Relaxed structures from a DFT study of an O vacancy near the interface of orthorhombic HfO2(100) on amorphous SiO2

They can include metastable forms and reference structures, such as a clean host or a free molecule. Learned potentials proposed many of the starting structures, and made any amorphous part.

A periodic cell (Hf100O347Si74), relaxed in HSE06:
521
Lattice="11.312 11.2991 0 -11.2096 11.2991 0 0 0 25.829" pbc="T T T"
O -1.615 7.973 0.013
O -0.094 10.221 0.04
O -1.563 19.272 0.014
O -0.043 21.521 0.041
O 2.875 6.011 0.161
O -6.322 7.643 0.22
O 4.94 7.642 0.22
O -4.495 12.377 0.151
O 6.767 12.376 0.152
O 2.926 17.31 0.16
O 0.341 6.766 0.326
O -4.022 8.846 0.265
O 7.24 8.846 0.266
O -1.936 13.209 0.295
O 9.325 13.208 0.294
O 0.393 18.065 0.326
O -8.813 10.919 0.387
O 2.448 10.919 0.388
O -6.34 15.448 0.426
O 4.922 15.447 0.425
Hf -8.811 13.135 0.946
Hf 2.45 13.134 0.947
Hf -2.184 4.116 0.953
Hf 1.091 4.96 0.959
Hf -2.132 15.416 0.954
Hf 1.142 16.259 0.96
Hf -7.714 9.294 1.088
Hf 3.547 9.293 1.088
Hf -0.009 8.573 1.193
Hf 0.043 19.872 1.193
Hf 4.619 5.876 1.29
Hf -4.455 10.685 1.26
Hf 6.807 10.684 1.261
Hf 4.67 17.174 1.29
Hf -3.067 7.38 1.403
Hf -0.787 11.908 1.433
Hf 10.474 11.908 1.434
Hf -5.33 14.093 1.357
Hf 5.931 14.092 1.356
Hf -3.015 18.679 1.403
O -0.395 3.701 1.848
O -2.504 10.709 1.752
O 8.757 10.709 1.755
O -6.988 12.904 1.787
O 4.274 12.904 1.788
O -0.343 15 1.849
O -4.707 6.19 1.88
O 1.854 8.43 1.897
O -4.655 17.489 1.881
O 1.905 19.728 1.897
O 0.942 1.092 2.449
O 2.013 3.392 2.433
O -5.947 10.054 2.4
O 5.314 10.055 2.402
O 0.993 12.39 2.449
O -3.54 14.623 2.421
O 7.721 14.622 2.419
O 2.065 14.689 2.435
O -2.406 5.591 2.574
O -7.109 7.877 2.643
O -1.375 7.905 2.555
O 4.153 7.878 2.643
O -2.354 16.89 2.575
O -1.323 19.204 2.555
O 3.21 5.566 2.657
O -0.267 10.191 2.672
O -4.748 12.314 2.721
O 6.514 12.313 2.724
O 3.26 16.864 2.656
O -0.216 21.49 2.673
O 0.721 6.121 2.944
O 0.772 17.42 2.943
O -3.782 8.642 2.985
O 7.479 8.643 2.986
O -8.243 10.682 3.022
O 3.019 10.682 3.022
O -5.917 15.299 3.033
O 5.344 15.299 3.031
O -1.492 1.623 3.111
O -1.441 12.922 3.11
Hf 0.26 2.837 3.609
Hf -4.228 5.095 3.64
Hf 2.417 7.296 3.609
Hf -6.617 11.81 3.598
Hf 4.644 11.809 3.599
Hf 0.313 14.135 3.609
Hf -4.177 16.394 3.642
Hf 2.468 18.594 3.609
Hf -2.022 9.658 3.708
Hf 9.239 9.659 3.709
Hf 3.42 4.056 4.011
Hf -0.995 6.277 4.013
Hf -5.627 8.556 3.959
Hf 5.634 8.557 3.961
Hf -10 10.834 3.976
Hf 1.261 10.834 3.975
Hf -3.289 13.106 4.015
Hf 7.973 13.106 4.016
Hf 3.473 15.355 4.011
Hf -0.943 17.576 4.013
O -0.956 4.224 4.519
O -5.455 6.5 4.48
O 5.807 6.502 4.481
O 1.251 8.75 4.502
O -3.19 11.057 4.527
O 8.074 11.057 4.537
O -7.721 13.264 4.462
O 3.543 13.264 4.464
O -0.904 15.522 4.52
O 1.303 20.05 4.502
O 0.512 1.283 5.018
O -1.728 8.075 5.046
O -6.213 10.316 5.013
O 5.049 10.318 5.019
O 0.565 12.582 5.015
O 7.328 14.854 5.045
O -1.677 19.372 5.045
O 2.741 5.803 5.11
O -3.935 14.855 5.051
O 2.794 17.101 5.109
O 1.672 3.535 5.21
O -2.825 5.806 5.198
O -7.332 8.049 5.239
O 3.928 8.051 5.238
O -0.586 10.338 5.246
O 1.725 14.832 5.212
O -2.772 17.103 5.198
O -0.537 21.637 5.248
O -5.051 12.593 5.305
O 6.212 12.593 5.309
O 0.173 6.511 5.722
O -4.337 8.793 5.676
O 6.925 8.796 5.678
O -8.803 11.046 5.714
O 2.458 11.045 5.713
O -6.554 15.549 5.716
O 4.709 15.548 5.718
O 0.227 17.81 5.72
O -2.08 13.322 5.751
O 9.181 13.321 5.753
Hf -2.195 4.072 6.279
Hf 4.553 6.321 6.264
Hf 0.072 8.597 6.253
Hf -4.437 10.85 6.265
Hf 6.825 10.853 6.271
Hf -8.915 13.09 6.262
Hf 2.349 13.088 6.265
Hf -2.141 15.368 6.279
Hf 4.606 17.618 6.264
Hf 0.125 19.895 6.252
Hf 1.355 5.11 6.647
Hf -3.178 7.397 6.583
Hf -7.626 9.637 6.599
Hf 3.634 9.637 6.602
Hf -0.889 11.926 6.597
Hf 10.371 11.928 6.602
Hf -5.377 14.166 6.65
Hf 1.409 16.409 6.646
Hf -3.127 18.695 6.581
Hf 5.886 14.166 6.653
O -4.864 6.208 7.107
O 1.911 8.521 7.128
O -4.812 17.502 7.103
O 1.963 19.818 7.127
O -0.367 3.955 7.165
O -2.622 10.789 7.161
O 8.636 10.796 7.183
O -7.099 13.035 7.18
O 4.165 13.031 7.187
O -0.313 15.258 7.162
O 0.828 1.133 7.583
O -1.4 7.93 7.627
O -5.871 10.203 7.634
O 5.391 10.202 7.642
O 0.878 12.432 7.578
O -1.349 19.228 7.623
O 3.141 5.64 7.675
O -3.603 14.724 7.701
O 7.655 14.731 7.689
O 3.193 16.94 7.676
O -2.515 5.665 7.814
O -7 7.942 7.837
O 4.263 7.942 7.835
O -0.265 10.173 7.796
O -2.465 16.961 7.812
O -0.211 21.467 7.793
O 1.981 3.375 7.907
O -4.714 12.452 7.943
O 6.553 12.451 7.947
O 2.036 14.674 7.91
O 0.765 6.236 8.336
O -3.762 8.53 8.322
O 7.503 8.525 8.32
O 0.818 17.537 8.335
O -1.521 1.729 8.419
O -8.197 10.776 8.36
O 3.067 10.777 8.358
O -1.471 13.037 8.413
O -5.972 15.239 8.412
O 5.289 15.238 8.414
Hf 0.181 2.868 8.925
Hf -4.339 5.187 8.886
Hf 2.498 7.396 8.857
Hf -2.069 9.698 8.856
Hf 9.194 9.697 8.855
Hf -6.489 11.933 8.931
Hf 4.782 11.925 8.935
Hf 0.234 14.166 8.922
Hf -4.29 16.493 8.887
Hf 2.547 18.696 8.857
Hf -10.044 10.78 9.128
Hf 1.219 10.778 9.131
Hf -1.091 6.392 9.164
Hf -1.039 17.688 9.162
Hf 3.413 4.015 9.327
Hf -5.581 8.665 9.272
Hf 5.684 8.675 9.27
Hf -3.311 13.212 9.326
Hf 7.958 13.196 9.341
Hf 3.467 15.313 9.331
O 1.206 8.727 9.641
O 1.256 20.032 9.64
O -5.583 6.571 9.671
O 5.68 6.577 9.668
O -0.988 4.325 9.812
O -0.932 15.624 9.811
O -3.022 11.213 9.94
O -7.698 13.245 9.963
O 3.583 13.244 9.976
O 0.612 1.209 10.096
O 0.683 12.515 10.084
O 2.721 5.805 10.232
O -1.701 8.134 10.212
O -6.121 10.428 10.225
O 5.102 10.418 10.248
O 2.775 17.107 10.233
O -1.647 19.426 10.208
O -0.596 10.338 10.33
O -0.583 21.633 10.311
O -2.882 5.946 10.37
O -3.936 14.996 10.384
O 7.319 14.994 10.393
O -2.83 17.244 10.369
O -7.393 8.162 10.506
O 3.864 8.155 10.501
O 1.595 3.522 10.595
O -5.054 12.747 10.589
O 6.239 12.72 10.587
O 1.653 14.823 10.597
O -4.29 8.917 10.942
O 6.978 8.923 10.929
O 0.001 6.538 10.996
O -6.575 15.585 11.029
O 4.687 15.584 11.035
O 0.055 17.837 10.994
O -2.165 2.196 11.129
O -9.012 10.811 11.095
O 2.249 10.812 11.096
O -2.104 13.496 11.13
Hf 4.445 6.377 11.409
Hf 0.122 8.631 11.413
Hf 4.497 17.674 11.412
Hf 0.17 19.93 11.409
Hf -2.257 4.258 11.469
Hf -9.046 12.845 11.487
Hf 2.216 12.846 11.485
Hf -2.202 15.555 11.468
Hf -4.555 10.923 11.637
Hf 6.686 10.909 11.639
Hf 10.019 11.722 11.63
Hf -1.265 11.705 11.65
Hf 1.232 5.251 11.828
Hf -3.059 7.531 11.816
Hf 1.283 16.549 11.828
Hf -3.002 18.832 11.811
O -4.899 6.335 12.135
Hf -5.317 14.338 12.078
Hf 5.946 14.333 12.082
O -4.845 17.636 12.13
O 1.813 8.207 12.271
Hf -7.925 9.462 12.276
Hf 3.337 9.467 12.271
O 1.862 19.505 12.269
O -0.446 3.977 12.489
O 8.442 11.008 12.473
O -0.394 15.276 12.488
O 0.302 1.486 12.595
O -2.827 11.044 12.559
O 0.334 12.775 12.586
O 3.009 5.791 12.8
O 3.059 17.087 12.802
O -1.396 8.156 12.858
O -0.305 10.284 12.902
O -7.744 12.306 12.926
O 3.514 12.304 12.93
O -1.34 19.451 12.857
O -0.245 21.578 12.89
O -2.504 5.782 12.955
O -6.101 10.356 13.041
O -2.448 17.085 12.951
O -6.656 7.714 13.133
O 4.606 7.715 13.127
O 5.15 10.349 13.063
O -5.13 12.558 13.092
O 6.127 12.551 13.092
O 1.901 3.286 13.235
O 1.946 14.57 13.234
O -3.753 15.09 13.191
O 7.504 15.084 13.2
Si 0.291 2.874 13.393
Si 0.334 14.163 13.389
Si -5.177 7.2 13.545
Si 6.086 7.205 13.538
O -3.989 8.239 13.521
O 7.271 8.248 13.509
O -6.669 14.711 13.557
O 4.589 14.706 13.557
O 0.807 5.831 13.749
Si -6.431 11.81 13.742
O 0.856 17.129 13.748
Si 4.825 11.807 13.75
Si -0.95 9.254 13.99
Si -0.892 20.554 13.983
Si -3.463 5.135 14.115
O -8.54 9.84 14.148
O 2.713 9.846 14.142
Si -3.409 16.439 14.11
Si 2.284 6.11 14.289
Si 2.333 17.405 14.29
Si 3.168 3.505 14.354
Si 3.214 14.796 14.353
O -4.8 5.983 14.589
O -4.743 17.289 14.584
O -0.258 2.684 14.849
O 0.319 8.701 14.804
O -0.215 13.975 14.845
O 0.373 20.003 14.804
O 2.899 4.88 15.147
Si 1.892 8.909 15.145
O -2.076 9.594 15.1
O 9.189 9.599 15.091
O 2.944 16.171 15.145
Si 1.946 20.204 15.15
O 2.551 7.425 15.159
O 2.6 18.718 15.162
O -6.458 11.973 15.369
O 4.805 11.976 15.376
O -8.364 13.642 15.438
O 2.895 13.638 15.442
O -2.526 16.279 15.448
O -2.579 4.979 15.453
O -10.829 11.599 15.959
O 0.43 11.598 15.961
Si -0.235 1.767 16.176
Si -0.188 13.064 16.175
Si -7.124 13.123 16.33
Si 4.136 13.125 16.336
O -1.774 7.348 16.418
O -1.727 18.65 16.409
O -6.185 14.453 16.494
O 5.073 14.457 16.5
Si -2.066 8.937 16.596
O -1.739 12.864 16.578
O 9.524 12.868 16.574
Si -2.017 20.239 16.587
Si -1.879 5.765 16.694
O 1.819 9.516 16.665
Si -1.828 17.067 16.689
O 1.869 20.814 16.668
O -0.485 5.013 17.033
O -0.434 16.317 17.031
Si 0.586 10.455 17.122
Si 0.635 21.755 17.121
O 0.546 2.63 17.295
O 0.594 13.931 17.29
O -3.751 14.384 17.264
O 7.509 14.383 17.265
O -3.488 9.147 17.397
O 7.771 9.151 17.389
O -0.822 9.657 17.366
O -0.775 20.958 17.361
Si -5.207 14.892 17.702
Si 6.054 14.893 17.706
O -7.545 12.691 17.84
O 3.716 12.693 17.845
Si -2.561 13.475 17.82
Si 8.701 13.474 17.818
Si -0.222 3.808 18.096
O -2.664 5.568 18.076
Si -0.172 15.11 18.092
O -5.15 16.465 18.106
O 6.114 16.466 18.111
O -2.615 16.87 18.069
O -10.345 11.276 18.479
O 0.921 11.275 18.479
O -1.578 3.098 18.666
O -3.204 12.269 18.662
O 8.061 12.264 18.656
O -1.527 14.401 18.664
Si -4.202 8.909 18.861
Si 7.057 8.911 18.854
Si -3.956 5.808 18.971
O -5.68 14.067 19.004
O 5.583 14.068 19.008
Si -3.908 17.109 18.964
O 5.445 9.057 19.149
O -5.816 9.053 19.151
O 0.654 4.311 19.325
O -3.973 7.377 19.265
O 7.284 7.379 19.255
Si -6.976 13.158 19.303
Si 4.287 13.159 19.308
O 0.706 15.613 19.322
O 1.257 6.882 19.665
O 1.31 18.182 19.665
O -3.486 9.939 19.88
O 7.777 9.937 19.875
Si 0.33 10.923 19.94
Si -2.793 11.389 19.946
Si 8.467 11.388 19.945
Si 0.38 22.221 19.941
O -1.217 11.257 20.003
O 10.043 11.258 20.012
O 0.529 9.345 20.064
O -6.507 11.855 20.108
O 4.758 11.857 20.112
O 0.579 20.643 20.062
O -7.935 13.966 20.349
O -3.823 5.063 20.39
Si 1.151 5.421 20.352
O -8.194 8.709 20.378
O 3.068 8.706 20.375
O 3.327 13.966 20.352
O -3.774 16.366 20.384
Si 1.201 16.72 20.352
Si 1.535 8.212 20.547
Si 1.586 19.512 20.548
Si -6.589 8.781 20.573
Si 4.673 8.782 20.571
O 2.623 5.095 20.894
O 2.672 16.393 20.896
O -10.226 11.743 21.12
O 1.03 11.746 21.121
O 8.029 12.191 21.25
O -6.143 15.646 21.194
O 5.116 15.649 21.196
O -6.082 7.438 21.324
O 5.182 7.438 21.321
O -3.222 12.19 21.255
Si 3.552 3.899 21.399
Si 3.603 15.199 21.402
O 0.23 16.805 21.648
O 0.181 5.504 21.65
O -6.217 9.919 21.668
O 5.041 9.917 21.669
Si -6.531 11.489 21.687
Si 4.729 11.487 21.69
Si -4.641 15.92 21.667
Si 6.618 15.919 21.671
O 1.069 7.92 22.074
O 1.117 19.22 22.074
O -3.987 14.568 22.233
O 7.268 14.565 22.24
O -7.953 11.754 22.342
O 3.305 11.755 22.341
Si -3.975 12.975 22.406
Si 7.283 12.972 22.408
Si -9.525 11.962 22.54
Si 1.734 11.963 22.541
O -5.466 12.372 22.517
O 5.793 12.367 22.525
O -4.774 5.774 22.806
Si 0.451 6.607 22.812
O -4.723 17.073 22.804
Si 0.501 17.906 22.811
Si -5.806 7.024 22.867
Si 5.456 7.025 22.865
O 3.347 3.663 22.994
O 3.399 14.962 22.997
O 1.374 2.132 23.142
O 1.425 13.432 23.143
O 4.081 6.694 23.629
O 4.131 17.992 23.631
O -0.906 6.754 23.666
O -5.097 8.221 23.724
O 6.165 8.221 23.723
O -10.019 10.88 23.652
O 1.242 10.88 23.652
O -0.856 18.052 23.667
O 1.613 6.211 23.844
O -3.13 12.716 23.765
O 8.132 12.711 23.765
O 1.663 17.51 23.843
Si 2.499 2.845 24.111
Si 2.55 14.144 24.112
Si 2.821 6.952 24.645
Si 2.871 18.251 24.645
O -7.905 13.039 24.943
O 3.356 13.038 24.944
O 2.654 8.476 25.152
Si -5.394 8.677 25.226
Si 5.868 8.677 25.226
Si -10.113 11.064 25.236
Si 1.148 11.064 25.236
O 2.703 19.775 25.152
Si -1.114 6.429 25.255
Si -3.305 13.224 25.259
Si 7.957 13.222 25.259
Si -1.062 17.728 25.256
O 1.869 3.572 25.477
O -0.624 4.785 25.512
O 1.921 14.871 25.48
O -0.573 16.084 25.513
O -6.063 10.099 25.619
O 5.199 10.098 25.62
O -3.796 14.719 25.622
O 7.466 14.717 25.619
O 0.585 1.228 25.757
O -2.659 5.886 25.805
O 0.636 12.527 25.757
O -2.607 17.185 25.806
